DFT results

Calculations on C14H9CuN6S (space group P-1, triclinic) with r2SCAN+rVV10 yield a shortest C–H bond length of 1.08 angstrom, a shortest C–N bond length of 1.17 angstrom, a NN C–C separation of 1.38 angstrom, a shortest C–S bond length of 1.64 angstrom and a shortest Cu–N bond length of 1.90 angstrom.
Calculations on MgNb5O8 (space group P4/m) with r2SCAN yield an interband part of Im ε(ω) at a photon energy of 0.5 eV of 9.8, an interband part of Im ε(ω) at a photon energy of 0.75 eV of 5.1, an interband part of Im ε(ω) at a photon energy of 1 eV of 5.8, an interband part of Im ε(ω) at a photon energy of 1.25 eV of 5.5, an interband part of Im ε(ω) at a photon energy of 1.5 eV of 5.4 and an interband part of Im ε(ω) at a photon energy of 2 eV of 10.
Calculations on Ni5Si3 (space group I4cm, tetragonal) with r2SCAN yield an interband part of Im ε(ω) at a photon energy of 0.5 eV of 61, an interband part of Im ε(ω) at a photon energy of 0.75 eV of 34, an interband part of Im ε(ω) at a photon energy of 1 eV of 27, an interband part of Im ε(ω) at a photon energy of 1.25 eV of 24, an interband part of Im ε(ω) at a photon energy of 1.5 eV of 27 and an interband part of Im ε(ω) at a photon energy of 2 eV of 20.
With r2SCAN, we obtain for Zr3Mo (space group Imm2, orthorhombic) a shear modulus of 44.8 GPa, an elastic modulus (E) of 119 GPa, a negative ratio of transverse to axial strain of 0.32, a mass per unit volume of 7.28 g/cc, a hydrostatic bulk modulus of 112 GPa and a universal anisotropy index A^U of 0.20.